DFT results

Calculations on the gas-phase dissociative electron attachment e⁻ + SnCl2(NEt2) → SnCl(NEt2) + Cl⁻ with ωB97M-V//ωB97X-D3(BJ) (remark: not checked against measurements) yield a thermodynamic energy threshold E_thr at 0 K of -1.31 eV.

Calculations on extra H atom at an interstitial site near the amorphous HfO2/amorphous In3GaZn2O8 interface (host a-In3GaZn2O8, depth from interface 1: 6.3 Å, bonded neighbors: 1 O at q = +1, 2 In at q = -1) with HSE06 hybrid DFT (remark: one site in one model) yield a net spin polarization N↑ − N↓ in charge state +1 of 0.00 μ_B, a nearest-neighbor distance of the H atom, to O, charge state +1 of 1.046 angstrom and an IAO atomic charge of H for the defect in charge state +1 of 0.36 e.

With transition-state theory on rev-vdW-DF2//r2SCAN+rVV10, we obtain for the reaction [C4H10O3P]H* + HfCp2Me2 → [C4H10O3P]Hf(C5H5)2Me* + CH4 (HfCp2Me2 = bis(cyclopentadienyl)dimethylhafnium) at a full inhibitor layer of butylphosphonic acid (bound by BuPO3H2 → PC4H10O3* + ½ H2; 5.4 per nm²) on bare W(110) (1.48 nm² cell, gas at 10 Pa) (remark: not checked against measurements; from a constrained structure, not a true saddle; with estimated vibrations) an Arrhenius activation energy of the surface reaction starting from the adsorbed state at 250 °C of 4.92 eV, a base-10 logarithm of the unimolecular rate constant from the adsorbed state in s⁻¹ at 250 °C of -37.4 and a log10 of the reaction probability per impingement at T = 250 °C of -51.1.

Calculations on the gas-phase ion-pair formation e⁻ + SnH3(OiPr) → SnH2(OiPr)⁺ + H⁻ + e⁻ with ωB97M-V//ωB97X-D3(BJ) (remark: not checked against measurements) yield a thermodynamic energy threshold E_thr at 0 K of 9.48 eV.